First-principles data

compound; symmetry; case; functional; remark; principal ¹⁷O hyperfine value (smallest in size) [MHz]; principal ¹⁷O hyperfine value (middle in size) [MHz]; principal ¹⁷O hyperfine value (largest in size) [MHz]; core-polarization part of the isotropic ¹⁷O hyperfine coupling [MHz]
α-quartz SiO2; P3221; B on Si's site next to S on O's site, charge +2, spin 1/2, about C1 symmetry, nucleus: O with 2 Si at 1.59 to 1.63 Å, 3.81 Å from the atom with the most spin; HSE06; -; -2.60; -2.68; -4.88; 0.40
monoclinic HfO2; -; Cu_i-S_O, charge +2, spin 1/2, on the O site with 3 Hf at a mean 2.08 Å, about C1 symmetry, nucleus: O with 3 Hf at 2.08 to 2.10 Å, 4.67 Å from the atom with the most spin; HSE06; -; -3.07; -3.14; -9.61; 1.74
hexagonal La2O3; P-3m1; N on O's site next to N on O's site, charge +3, spin 1/2, on the O site with 4 La at a mean 2.39 Å and the O site with 4 La at a mean 2.39 Å, about Ci symmetry, nucleus: O with 4 La at 2.37 to 2.45 Å, 2.86 Å from the atom with the most spin, mean of 2 alike; HSE06; -; -1.09; -1.27; -6.68; 1.33
ordered Hf0.5Zr0.5O2; Pc, No. 7; Ta_Hf-Al_Zr, polar orthorhombic phase, Hf and Zr in alternate (001) planes, charge +1, spin 1/2, about C1 symmetry, nucleus: O with 1 Ta at 2.04 Å and 2 Zr at 2.04 to 2.33 Å, 2.67 Å from the atom with the most spin; HSE06; a lower, rearranged state exists; -0.52; -0.69; -26.6; 7.19
corundum (Al2O3); -; V_Al-Zn_Al, charge -1, spin 3/2, about C1 symmetry, nucleus: O with 3 Al at 1.87 to 1.94 Å, with the most spin; HSE06; the ground state is unsure; 24.2; 24.3; -97.7; 34.0
β-Ga2O3; -; Ga_i-N_O, charge +1, spin 1/2, on the O site with 3 Ga at a mean 1.87 Å, about Cs symmetry, nucleus: O with 3 Ga at 1.81 to 1.94 Å, 4.41 Å from the atom with the most spin, mean of 4 alike; HSE06; this charge is never the stable one; -4.28; -4.31; -5.41; 0.14
ZnO; -; Mg_Zn-Li_Zn, charge 0, spin 1/2, about Cs symmetry, nucleus: O with 1 Li at 1.88 Å and 3 Zn at 1.94 to 1.95 Å, 3.41 Å from the atom with the most spin, mean of 2 alike; HSE06; -; 1.03; 1.05; -8.43; 2.60
bixbyite Y2O3; -; Zr_Y-Ca_Y, charge +1, spin 1/2, on the Y site with 6 O at a mean 2.28 Å and the Y site with 6 O at a mean 2.28 Å, about C1 symmetry, nucleus: O with 4 Y at 2.22 to 2.37 Å, 2.98 Å from the atom with the most spin; HSE06; -; 0.32; 0.51; -22.1; 6.27
4H-SiC; -; O_i-Ga_Si, 4H polytype, charge 0, spin 1/2, on the quasi-cubic site of Si, about Cs symmetry, nucleus: O with 1 C at 1.35 Å, 1 Si at 1.65 Å and 1 Ga at 2.01 Å, part of the defect, 1.35 Å from the atom with the most spin; HSE06; -; -10.2; -11.6; -63.6; 12.5
bixbyite In2O3; -; N_i defect, charge +2, spin 1/2, about C1 symmetry, nucleus: O with 1 N at 1.34 Å and 2 In at 2.27 to 2.32 Å, 1.34 Å from the atom with the most spin; HSE06; -; 9.16; 11.8; -74.0; 21.5
monoclinic ZrO2; -; Ti_Zr-La_Zr, charge 0, spin 1/2, about C1 symmetry, nucleus: O with 1 O at 2.16 Å and 3 Zr at 2.16 to 2.20 Å, with the most spin; HSE06; a lower, rearranged state exists; 36.9; 37.7; -267; 87.4
MgO; -; Li_Mg defect, charge 0, spin 1/2, about C4v symmetry, nucleus: O with 5 Mg at 2.14 to 2.21 Å and 1 Li at 2.30 Å, with the most spin; HSE06; HSE06, which gave the structure, may spread the hole too far; 62.7; 62.7; -238; 84.5
HfSiO4; I41/amd, No. 141; La_Hf-La_Hf, charge 0, spin 1, about C1 symmetry, nucleus: O with 1 Si at 1.60 Å, 1 Hf at 2.11 Å and 1 La at 2.52 Å, 7.0 Å from the atom with the most spin; HSE06; the defect's images may have set the spin's place; 8.36; 8.77; -36.3; 12.7